Computed values

[r2SCAN+rVV10 with PBEsol's Born charges and ε∞] Sr3Zr2O7 member of the Ruddlesden-Popper homologous series, (001) film at -2% biaxial strain, space group Cmc21, the ideal Ruddlesden-Popper cell's axes a ≤ b, single domain at 0 K and fixed strain (remark: not checked against measurements): ΔD/(ε_0 ΔE) normal to the film between E = ±1 MV/cm = 19.1, P(1 MV/cm) − P(0) along the film normal = 1.60 μC/cm2, volumetric energy storage density (ESD) at 1 MV/cm applied across the film thickness = 0.80 J/cm³
[PBEsol] CaTiO3 perovskite, (001) film clamped to the lattice of SrRuO3, space group Pmn21, pseudocubic axes a ≤ b, single domain at 0 K and fixed strain (remark: the same calculation in r2SCAN+rVV10 missed its lab check; the cell is polar, so this may be a frozen ferroelectric's response; r2SCAN+rVV10 overestimates undoped CaTiO3's permittivity): ΔD/(ε_0 ΔE) normal to the film between E = ±1 MV/cm = 66.6, P(1 MV/cm) − P(0) along the film normal = 5.81 μC/cm2, volumetric energy storage density (ESD) at 1 MV/cm applied across the film thickness = 2.87 J/cm³
[LDA] TiO2 (rutile), (001) film clamped to the lattice of WO2, space group I-4, the ideal rutile cell's axes a ≤ b, single domain at 0 K and fixed strain (remark: the same calculation in r2SCAN+rVV10 missed its lab check; undoped rutile TiO2 comes out much too soft): ΔD/(ε_0 ΔE) normal to the film between E = ±1 MV/cm = 72.2, P(1 MV/cm) − P(0) along the film normal = 6.31 μC/cm2, volumetric energy storage density (ESD) at 1 MV/cm applied across the film thickness = 3.14 J/cm³
[LDA] Y-doped rutile TiO2 with 2 Y replacing Ti and 2 interstitial Li per 8 formula units, most stable configuration found, fully relaxed cell, C2 symmetry, parent rutile axes a ≤ b, monodomain response at 0 K and fixed strain (remark: the same calculation in r2SCAN+rVV10 missed its lab check; functionals disagree on how polar it is; seems to include a switch that may be irreversible; the cell is polar, so this may be a frozen ferroelectric's response; undoped rutile TiO2 comes out much too soft): differential permittivity along c averaged over fields from −1 to +1 MV/cm = 261, ΔP_c at 1 MV/cm (E ∥ c, stiffer sense) = 8.07 μC/cm2, dielectric energy density at 1 MV/cm along the stiffer of the ±c directions = 3.80 J/cm³, induced polarization at 1 MV/cm in the softer direction along the c axis = 38.05 μC/cm2, stored energy density W at E = 1 MV/cm (E ∥ c, softer sense) = 4.77 J/cm³
[LDA] anatase TiO2 with 7 Ge for Ti in 8 formula units, one quasi-random cell, stress-free, space group P-42m, the ideal anatase cell's axes a ≤ b, single domain at 0 K and fixed strain (remark: the same calculation in r2SCAN+rVV10 missed its lab check): large-signal permittivity along b over ±1 MV/cm = 13.5, field-induced polarization along b at 1 MV/cm = 1.11 μC/cm2, energy-storage density W at E = 1 MV/cm (E ∥ b) = 0.55 J/cm³
[PBEsol] TiO2:Al,F (rutile, 1 Al_Ti + 1 F_O in 8 f.u.), lowest-energy config. found, (001) film, +2% biaxial strain, SG Cm, ideal rutile axes a ≤ b, single-domain, 0 K, const. strain (remark: the same calculation in r2SCAN+rVV10 missed its lab check; the cell is polar, so this may be a frozen ferroelectric's response; undoped rutile TiO2 comes out much too soft): ΔD/(ε_0 ΔE) normal to the film between E = ±1 MV/cm = 172, induced polarization along the film normal at E = 1 MV/cm (stiffer bias polarity) = 13.28 μC/cm2, out-of-plane energy storage density at 1 MV/cm (stiffer polarity) = 5.49 J/cm³
[r2SCAN+rVV10 with PBEsol's Born charges and ε∞] perovskite SrHfO3 with 1 Sc for Hf and 1 Nb for Hf in 8 formula units, lowest arrangement found, stress-free, space group P-1, pseudocubic axes a ≤ b ≤ c, single domain at 0 K and fixed strain (remark: not checked against measurements): large-signal permittivity along b over ±1 MV/cm = 34.3, field-induced polarization along b at 1 MV/cm = 2.95 μC/cm2, energy-storage density W at E = 1 MV/cm (E ∥ b) = 1.47 J/cm³
[PBEsol] rutile-phase TiO2 containing 2 La in place of Ti and 1 vacant O site per 12 formula units, most stable configuration found, fully relaxed cell, P1 symmetry, parent rutile axes a ≤ b, monodomain response at 0 K and fixed strain (remark: the same calculation in r2SCAN+rVV10 missed its lab check; the rutile cell is probably only metastable; the rutile cell is partly reconstructed; the rutile cell can't hold a distortion that may lower it; the cell is polar, so this may be a frozen ferroelectric's response; undoped rutile TiO2 comes out much too soft): large-signal permittivity along b over ±1 MV/cm = 69.7, change in b-axis polarization from 0 to 1 MV/cm, for the stiffer sign of the field = 6.07 μC/cm2, stored energy density ∫E dP from 0 to 1 MV/cm along b, on the stiffer side of the P–E curve = 3.01 J/cm³, electric-field-induced polarisation under 1 MV/cm in the more polarisable sense of the b axis = 6.10 μC/cm2, b-axis energy storage density (ESD) at 1 MV/cm in the softer sense = 3.02 J/cm³
[PBEsol] Sr2TiO4 in the Ruddlesden-Popper structure with 4 substitutional Ca on the Sr sublattice per 4-formula-unit cell, lowest arrangement found, stress-free, space group P-421m, the ideal Ruddlesden-Popper cell's axes a ≤ b, single domain at 0 K and fixed strain (remark: the same calculation in r2SCAN+rVV10 missed its lab check): large-signal permittivity along b over ±1 MV/cm = 73.3, field-induced polarization along b at 1 MV/cm = 6.40 μC/cm2, energy-storage density W at E = 1 MV/cm (E ∥ b) = 3.11 J/cm³
[LDA] periodically repeated stack of (001)-oriented TiO2 and SiO2 layers on a common anatase lattice, 3 and 1 cation planes in turn, stress-free, space group C2, the ideal anatase cell's axes a ≤ b, single domain at 0 K and fixed strain (remark: the same calculation in r2SCAN+rVV10 missed its lab check): finite-field dielectric constant along the stacking direction between ±1 MV/cm = 14.2, out-of-plane polarisation induced by a field of 1 MV/cm = 1.17 μC/cm2, dielectric energy density under a field of 1 MV/cm applied normal to the layers = 0.58 J/cm³
[r2SCAN+rVV10 with PBEsol's Born charges and ε∞] SrGeO3 perovskite, stress-free, space group Pm-3m, pseudocubic axes a ≤ b ≤ c, single domain at 0 K and fixed strain (remark: not checked against measurements; its symmetry isn't settled; the gap is narrow, which makes responses unsure): secant permittivity along a between ±1 MV/cm = 20.1, field-induced polarization along a at 1 MV/cm = 1.69 μC/cm2, dielectric energy density under a field of 1 MV/cm applied along a = 0.85 J/cm³
[PBEsol] TiO2 (rutile), single-domain (111) film, -1% epitaxial strain, C2/m phase, parent rutile axes a ≤ b, T = 0 K, fixed strain (remark: the same calculation in r2SCAN+rVV10 missed its lab check; its symmetry isn't settled; undoped rutile TiO2 comes out much too soft): ΔD/(ε_0 ΔE) normal to the film between E = ±1 MV/cm = 318, P(1 MV/cm) − P(0) along the film normal = 28.06 μC/cm2, volumetric energy storage density (ESD) at 1 MV/cm applied across the film thickness = 9.47 J/cm³
[LDA] Pb-doped rutile TiO2 with 1 Pb replacing Ti and 2 interstitial H per 8 formula units, most stable arrangement identified, unstressed, Cm (No. 8), ideal rutile frame with a ≤ b, mechanically clamped monodomain at 0 K (remark: the same calculation in r2SCAN+rVV10 missed its lab check; undoped rutile TiO2 comes out much too soft): large-signal permittivity along b over ±1 MV/cm = 51.5, change in b-axis polarization from 0 to 1 MV/cm, for the stiffer sign of the field = 4.40 μC/cm2, stored energy density ∫E dP from 0 to 1 MV/cm along b, on the stiffer side of the P–E curve = 2.18 J/cm³, electric-field-induced polarisation under 1 MV/cm in the more polarisable sense of the b axis = 4.54 μC/cm2, b-axis energy storage density (ESD) at 1 MV/cm in the softer sense = 2.27 J/cm³
[PBEsol] SrHfO3 perovskite, (110) film, 0% epitaxial strain, P-1 phase, pseudocubic a ≤ b, monodomain, at constant strain and T = 0 K (remark: not checked against measurements): ΔD/(ε_0 ΔE) normal to the film between E = ±1 MV/cm = 30.7, P(1 MV/cm) − P(0) along the film normal = 2.63 μC/cm2, volumetric energy storage density (ESD) at 1 MV/cm applied across the film thickness = 1.31 J/cm³
[PBEsol] SrTiO3 perovskite, (110) film at -2% biaxial strain, space group Imm2, pseudocubic axes a ≤ b, single domain at 0 K and fixed strain (remark: the same calculation in r2SCAN+rVV10 missed its lab check; functionals disagree on whether it's polar; seems to include a switch that may be irreversible; the cell is polar, so this may be a frozen ferroelectric's response; omits the quantum motion that keeps real SrTiO3 non-polar): ΔD/(ε_0 ΔE) normal to the film between E = ±1 MV/cm = 267, induced polarization along the film normal at E = 1 MV/cm (stiffer bias polarity) = 11.90 μC/cm2, out-of-plane energy storage density at 1 MV/cm (stiffer polarity) = 4.71 J/cm³
[PBEsol] TiO2 in the rutile structure with Si occupying 1 of the Ti sites in 8 formula units, (110) film at +2% biaxial strain, space group P1, the ideal rutile cell's axes a ≤ b, single domain at 0 K and fixed strain (remark: the same calculation in r2SCAN+rVV10 missed its lab check; functionals disagree on how polar it is; for one orientation of the dopants; seems to include a switch that may be irreversible; the cell is polar, so this may be a frozen ferroelectric's response; undoped rutile TiO2 comes out much too soft): ΔD/(ε_0 ΔE) normal to the film between E = ±1 MV/cm = 218, induced polarization along the film normal at E = 1 MV/cm (stiffer bias polarity) = 18.30 μC/cm2, out-of-plane energy storage density at 1 MV/cm (stiffer polarity) = 5.05 J/cm³